DFT results

Formula & Symmetry & Method & Calculated least direct gap [eV] & Calculated band gap with spin-orbit coupling [eV] & Calculated least direct gap with spin-orbit coupling [eV] \\
\hline
Cs2 K1 Na1 Se2 & #72 & hybrid DFT (HSE06) & 3.14 & 2.96 & 3.05 \\